{"compound": "clean Ir(111)", "system": "ordered monolayer of the phosphonic acid C12H27O3P (R-PO(OH)2 → RPO3* + H2, R = dodecyl), 5.24 molecules per square nanometre, with 1 in the computational cell", "method": "r2SCAN+rVV10 on rev-vdW-DF2 geometries", "remark": "this kind of calculation missed its lab check; such changes were mostly too negative", "Φ_coated − Φ_uncoated [eV]": -1.94}
{"compound": "a shorted capacitor of wurtzite Al0.67Sc0.33N (0001) between Ti-ended TiN(111) electrodes", "system": "8 cation planes thick, ordered alloy with zigzag chains of the rarer cation, rock-salt TiN strained to fit the film, abrupt single-domain model, with Nb in place of the metal of the electrode's first plane at its top interface, polarized toward the top interface, at the interface that the polarization points away from", "method": "r2SCAN+rVV10", "remark": "not checked against measurements; the electrode is strained by up to 5.6%", "interlayer spacing between the last cation layer of the film and the first electrode layer [Å]": 2.46, "electrode rumpling (first atomic layer) [Å]": 0.07, "areal Bader charge density of the nearer half of the electrode [e/nm²]": 5.79, "average Bader charge of the film's outermost N atoms [e]": -2.18, "signed distance from the film's outermost cation plane to its outermost nitrogen atom (outward positive) [Å]": 0.87}
{"compound": "a free-standing (-101) film of 8 cation layers cut from monoclinic (P21/c) ZrO2", "system": "with 3 NH3 taken up on each face per 35 Å² cell", "method": "one-shot HSE06 on r2SCAN+rVV10 orbitals and geometries", "remark": "not checked against measurements; the lowest empty level may be a vacuum state; sensitive to the arrangement of H; the k-mesh can miss a band edge", "Eea averaged over the two sides [eV]": 0.65}
{"compound": "interstitial O in amorphous In-Ga-Zn-O with an In:Ga:Zn atomic ratio of 2:1:2", "system": "at a site where it rests at charge 0 as a peroxide ion, with O bonded to Zn at 2.10 Å, In at 2.20 Å, In at 2.23 Å, and O bonded to In at 2.30 Å, In at 2.41 Å, In at 2.44 Å", "method": "HSE06 (relaxed in HSE06)", "remark": "a learned potential made the glass; not checked against measurements, and a related check on crystals missed; one site in one model", "Ec − ε(0/-1) [eV]": 0.58, "Ec − ε(-1/-2) [eV]": 1.31, "ε(0/-2) − Ev [eV]": 1.51, "ε(0/-1) − Ev [eV]": 1.87, "ε(-1/-2) − Ev [eV]": 1.14}
{"compound": "wurtzite GaN", "space_group": "#186", "system": "interstitial aluminum (Al_i), in the q = +3 charge state", "method": "PBEsol (partly with r2SCAN force constants) + T-matrix", "remark": "not checked against measurements; the defect's scattering is probably a little low; a charged defect's resonance can depend on the cell's size", "f_res,min from the phonon scattering phase shifts, sharp or broad resonance [THz]": 3.1}
{"compound": "AlH(CH3)2* → Al(CH3)2* + H* on F-precovered, Al-terminated Al3Ti(110) (15.0 F/nm²)", "system": "1.4 nm² of surface per periodic cell", "method": "r2SCAN+rVV10//rev-vdW-DF2", "remark": "the same calculation in rev-vdW-DF2 missed its lab check on clean surfaces' barriers; the layer has a lower arrangement that the search missed; the saddle has no imaginary mode on a rigid slab; the surface itself rearranges; may include a further rebuilding of the surface; it binds differently on the clean surface", "ΔEa,app (covered − clean), with gas-phase reference states [eV]": 0.40}
{"compound": "TaN", "space_group": "#189", "system": "interstitial helium (He_i), lowest-energy site, He coordinated by 4 Ta and 6 N, relative to He gas", "method": "r2SCAN meta-GGA", "remark": "not checked against measurements", "solution energy E_sol excluding zero-point energy [eV]": 4.95, "ZPE-corrected solution energy [eV]": 5.04}
{"compound": "h-BN", "space_group": "#194", "system": "boron-beryllium pair (B_N–Be_B), at the measured lattice, charge +3, atom: B with 3 N at 1.50 to 1.54 Å and 1 Be at 2.00 Å, part of the defect", "method": "r2SCAN meta-GGA", "B Bader charge q (ground state) [e]": 2.16, "Δq_Bader(B) relative to the pristine bulk [e]": -0.06}
{"compound": "CaO", "space_group": "#225", "system": "cleavage fracture on (211) planes, cleaved with a step, in-plane cell dimensions 6.78 × 8.30 Å", "method": "PBEsol on rescaled r2SCAN geometries", "remark": "not checked against measurements", "relaxed cleavage energy (sum over both faces, most stable structure found in r2SCAN) [J m⁻²]": 3.23}
{"compound": "cubic CdTe", "system": "indium at the cadmium position (In_Cd), charge +1, atom: Cd with 4 Te at 2.83 to 2.89 Å, 4.7 Å from the defect", "method": "PBEsol ΔSCF on r2SCAN geometries", "remark": "such values missed their lab check, which had only other elements", "Cd 3d binding energy shift with respect to the pristine bulk [eV]": 0.27}
{"compound": "ZrB2", "space_group": "P6/mmm", "system": "Rh on B's site", "method": "r2SCAN meta-GGA", "remark": "not checked against measurements; may not be converged with the cell's size", "heat of solution of rhodium (references: bulk Rh and bulk B) [eV]": 4.07}
{"compound": "amorphous In-Ga-Zn oxide (In:Ga:Zn = 1:3:2)", "system": "O atom (bonded to 2 Ga and 2 Zn; 3.13 Å from the defect) at interstitial H (charge -1; as a hydroxyl; nearest metals Zn at 2.4 Å, Ga at 2.4 Å, In at 2.7 Å, Zn at 2.8 Å and Zn at 2.8 Å)", "method": "HSE06 on r2SCAN geometries", "remark": "such values missed their lab check; a learned potential made the glass; metals trap two of the electrons, and in HSE06 such forms are almost never as stable as charge +1", "¹⁷O quadrupole coupling constant (C_Q) [MHz]": -3.27}
{"compound": "protolytic elimination of HF from SiF4 + (CH3)3CNH2 to form SiF3NHC(CH3)3 in the gas phase", "method": "r2SCAN-D4//ωB97X-D3(BJ)", "remark": "the same calculation in ωB97M-V missed its lab check on activation energies", "enthalpy of the singlet transition state relative to the separated reactants at 298 K [kJ mol⁻¹]": 79.1}
{"compound": "Al2O3(0001) (α phase, clean surface)", "system": "C atom (bonded to 2 H, N and C; 2.9 Å above the adsorbate-free surface's top heavy atom; one of 4 alike) of intact adsorbed Ta(NtBu)(NEt2)3, at a coverage of 0.73/nm²", "method": "HSE06 ΔSCF on r2SCAN+rVV10 geometries", "remark": "its lab check passed, but had no case like this; partly dissociated, with a bond stretched by over 18%", "C 1s binding energy (referenced to the vacuum level of the adsorbate-free surface, calibrated to one measured line) [eV]": 290.35}
{"compound": "MgZnO2", "space_group": "#26", "system": "rhenium at the magnesium position (Re_Mg), chemically ordered alloy", "method": "r2SCAN with HSE06 band edges", "remark": "an unsure finite-size correction", "ZPL (h⁺ capture at q = +2) [eV]": 2.01, "Franck-Condon shift dFC for capture of a hole by a center of charge +2 [eV]": 0.97, "mean phonon energy ħω for hole capture at q = +2 [meV]": 70, "lower bound on the Huang–Rhys factor S for hole capture in charge state +2": 13.8, "classical barrier ΔEb for non-radiative hole capture in the +2 charge state [eV]": 0.28, "photoluminescence linewidth at 300 K for recombination of a valence-band hole with the defect in charge state +2 [eV]": 0.65}
{"compound": "a Si vacancy with added 2 H near the interface of pseudomorphic Si0.75Ge0.25 on Si(001)", "system": "3.4 Å into the Si0.75Ge0.25 from interface 1", "method": "r2SCAN meta-GGA", "remark": "one site in one model; the same calculation in HSE06 missed its lab check", "(0/-1) charge transition level above the VBM of Si0.75Ge0.25 [eV]": 0.48}
{"compound": "Ti2N", "space_group": "#136", "system": "interstitial phosphorus (P_i), P pushes one N aside and takes its lattice position, PH3/H2 atmosphere at 1 bar of each gas, barring compound formation", "method": "PBEsol on rescaled r2SCAN geometries", "remark": "not checked against measurements; the lowest interstitial has a host atom off its site, which may take a high barrier to reach; in the undisturbed crystal it would dissolve less, bind to vacancies more strongly and perhaps move faster", "log₁₀ ceq (dissolved P atoms per host atom, T = 100 °C)": -6.5, "log₁₀ ceq (dissolved P atoms per host atom, T = 400 °C)": -3.3}
{"compound": "anatase TiO2(001) hydroxylated to 4.7 terminal OH groups/nm²", "system": "Mo atom (bonded to O and 4 Cl, and to O of the surface) of intact adsorbed MoOCl4, at a coverage of 0.78/nm²", "method": "PBEsol ΔSCF on r2SCAN+rVV10 geometries", "remark": "its lab check passed, but had no case like this; the real surface's full reconstruction is left out; its calibration, in a metal, may not carry over; less sure, as electrons probably drifted into a level that the hole pulls down; functionals disagree widely; less sure for a transition metal in a compound", "Mo 3d5/2 binding energy (referenced to the vacuum level of the adsorbate-free surface, calibrated to one measured line) [eV]": 238.16}
{"compound": "an extra Ar atom in amorphous Ta4N5", "system": "in one cell, at the most stable site, with nearby atoms Ta 2.64, N 2.76, Ta 2.95, N 2.96, N 3.03, N 3.03, Ta 3.23, Ta 3.37 Å away, without zero-point energy", "method": "PBEsol on rescaled r2SCAN geometries", "remark": "not checked against measurements; a cell of the glass isn't fully settled; a most stable site has a host atom moved to another place, and a lower one may have been missed; a learned potential made the glass", "Es at the lowest-energy site per atom, relative to gas-phase Ar [eV]": 2.05}
{"compound": "aqueous cleavage of the Si-H bond of Si(OSiH3)2(SiH3)-H (a cluster model of silicon's native oxide) by F⁻ with NH4⁺", "system": "explicit solvation by 3 extra waters, 1 molar etchant in preassociated form, associative channel", "method": "PBE0-D3(BJ)/SMD//B3LYP-D4", "remark": "this method missed its lab check; the change with temperature is unreliable", "log10(k_Eyring/s⁻¹) per bond at 80 °C with 1 mol/L pre-associated etchant": 2.8}
{"compound": "loss of a C atom from CCHCHCHCC* to the Al/Ru-terminated RuAl(110) surface, leaving CCHCHCHC* + C*", "method": "rev-vdW-DF2", "stretched C–C distance of the dissociating bond in the transition state [Å]": 1.87, "ν‡ (magnitude of the imaginary frequency, fixed slab) [1/cm]": 392, "net adsorbate charge at the transition state from Bader analysis [e]": -2.45, "E_ZPE(TS) − E_ZPE(IS) [eV]": -0.07}
{"compound": "amorphous indium gallium zinc oxide with an atomic ratio of In:Ga:Zn = 1:3:6", "system": "O atom (bonded to 1 In, 1 Ga and 2 Zn; 2.89 Å from the defect) at interstitial H (charge -1; as a hydroxyl; nearest metals Zn at 2.6 Å, Zn at 2.6 Å, Zn at 2.6 Å, Ga at 2.6 Å and Zn at 2.8 Å)", "method": "HSE06 on r2SCAN geometries", "remark": "such values missed their lab check; a learned potential made the glass; it may ionize in a larger cell; metals trap two of the electrons, and in HSE06 such forms are almost never as stable as charge +1; includes a lasting rearrangement of the glass", "¹⁷O quadrupole coupling constant (C_Q) [MHz]": 2.18}
{"compound": "amorphous indium gallium zinc oxide with an atomic ratio of In:Ga:Zn = 1:4:1", "system": "O atom (bonded to 1 Ga and 3 Zn; to 1 Ga and 2 Zn without the defect; 2.63 Å from the defect) at an O vacancy holding one H (charge -1; as H on metal; the missing O was bonded to 1 In, 1 Ga and 1 Zn; nearest metals Zn at 2.2 Å, Ga at 2.2 Å, In at 2.5 Å, Ga at 2.8 Å and Zn at 3.1 Å)", "method": "r2SCAN meta-GGA", "remark": "not checked against measurements; a learned potential made the glass; it may ionize in a larger cell; metals trap two of the electrons, and in HSE06 such forms are almost never as stable as charge +1; without the cell's charged background, about 0.2 eV higher per unit of positive charge; with the core hole its sign may differ", "O 1s binding energy shift in the initial-state approximation, relative to the O mean in the pristine film [eV]": 0.30, "initial-state oxygen 1s core-electron binding energy minus that of the same atom without the defect [eV]": 0.37}
{"compound": "wurtzite AlN", "space_group": "#186", "system": "germanium-lithium pair (Ge_Al–Li_Al), charge 0, spin 1/2, about Cs symmetry, nucleus: Al with 4 N at 1.89 to 1.90 Å, 2.82 Å from the atom with the most spin", "method": "PBEsol on HSE06 geometries", "remark": "the isotropic part lacks core polarization", "isotropic ²⁷Al HFCC [MHz]": 7.00, "axial part b of the aluminum-27 hyperfine interaction (A∥ = A_iso + 2b) [MHz]": 0.44}
{"compound": "•N=Si2 center near the interface of Si3N4 on Si(001)", "system": "1.6 Å into the amorphous Si3N4 from interface 1, total charge +1, reaction: N-H → bare N + H in a nearby bond", "method": "r2SCAN + transition-state theory with a kT/h prefactor", "remark": "one path at one site in one model; the bonds that change differ from those named; the products have a lower arrangement; a carrier stays in the bands, so the reacting atoms have another charge; not checked against measurements", "zero-point-corrected log10 of the reverse reaction rate in s⁻¹ at 125 °C": 5.9, "zero-point-corrected log10 of the reverse reaction rate in s⁻¹ at 400 °C": 9.0}
{"compound": "CH3CH2I on Ru(0001) with 3.1 Me-amd nm⁻² preadsorbed", "system": "1.59 nm² cell, Me-amd: N,N'-dimethylacetamidinate", "method": "RPBE//rev-vdW-DF2", "remark": "the same calculation in rev-vdW-DF2 missed its lab check on clean surfaces", "adsorption energy, with more negative values meaning stronger binding [eV]": 1.46}
{"compound": "2H-WS2", "space_group": "P63/mmc", "system": "Nb on W's site next to interstitial H, 2H polytype, at the measured lattice, charge 0, C2v symmetry, local vibrational mode: the highest of 5", "method": "HSE06 hybrid DFT", "harm. freq. [1/cm]": 1636}
{"compound": "barrier-top configuration for N diffusion into ferromagnetic Co(0001)", "system": "weakest-bound atom of a 4.2 atoms/nm² N adlayer (2 per supercell), between its preferred adsorption site and its preferred subsurface site in the top 2.15 Å, others still adsorbed", "method": "rev-vdW-DF2", "z(N) − z(top atoms of clean surface) [Å]": -0.06, "nearest N–Co separation [Å]": 1.69, "shortest distance from this nitrogen atom to another nitrogen atom of the layer [Å]": 3.33, "Bader charge of the nitrogen atom [e]": -0.95, "change in the slab's magnetic moment [μB]": -4.5}
{"compound": "amorphous indium gallium zinc oxide with an atomic ratio of In:Ga:Zn = 4:1:1", "system": "O atom (bonded to 2 In and 1 Ga at 1.85 to 2.49 Å), pristine structure from quench run 7", "method": "r2SCAN meta-GGA", "remark": "such values missed their lab check; a learned potential made the glass", "¹⁷O quadrupole coupling constant (C_Q) [MHz]": 4.18, "asymmetry parameter η of the electric field gradient tensor": 0.37}
{"compound": "amorphous Ga-Zn-O with Ga:Zn = 5:1", "system": "O atom (bonded to 3 Ga; 2.82 Å from the defect) at interstitial H (charge -1; as H on metal; nearest metals Ga at 1.6 Å, Zn at 2.2 Å, Zn at 2.8 Å, Ga at 2.9 Å and Ga at 3.0 Å)", "method": "LAK on r2SCAN geometries", "remark": "such values missed their lab check; a learned potential made the glass; usually not the lowest form at this charge", "¹⁷O quadrupole coupling constant (C_Q) [MHz]": 5.43}
{"compound": "amorphous In-Ga-O with In:Ga = 1:1", "system": "Ga atom (bonded to 4 O; 3.70 Å from the defect) at interstitial H (charge +1; as a hydroxyl; nearest metals In at 2.7 Å, In at 2.7 Å, In at 2.8 Å, Ga at 3.0 Å and Ga at 3.4 Å)", "method": "r2SCAN meta-GGA", "remark": "not checked against measurements; a learned potential made the glass; without the cell's charged background, about 0.2 eV higher per unit of positive charge; with the core hole its sign may differ", "Ga 1s binding energy shift in the initial-state approximation, relative to the Ga mean in the pristine film [eV]": 0.04, "initial-state gallium 1s core-electron binding energy minus that of the same atom without the defect [eV]": 0.05}
{"compound": "amorphous SiO2 capacitor with W(110) electrodes and 1.8 excess O atoms per nm²", "system": "O atom (bonded to 1 Si at 1.60 Å and 1 Al at 1.72 Å with an angle of 123°; bonded to the added Al; 4.2 Å into the amorphous SiO2 from the electrode's outer plane) at Al on Si's site (3.0 Å into the amorphous SiO2 from the electrode's outer plane) in a stack", "method": "PBEsol ΔSCF on r2SCAN geometries", "remark": "atoms' shifts narrowly missed their lab check; one small model of the interface; the stack has a lower, rebuilt form; includes a wider rearrangement of the stack; the oxide's binding energies are probably too high", "Fermi-level-referenced O 1s binding energy (calibrated with one measured line) [eV]": 531.41}